Calculated properties

According to HSE06, a substitutional N impurity at the O site complexed with a substitutional Si impurity at the Al site in rhombohedral LAO [R-3c, #167] (in its lowest form at each charge) (remark: rough, as the host's stress is far from linear; the supercell may bias an open shell's anisotropy; it may have changed its form; not checked against measurements) has a (+4/+1) charge transition level above the VBM at +1% strain under uniaxial stress along [100], most favorable defect orientation of 1.264 eV.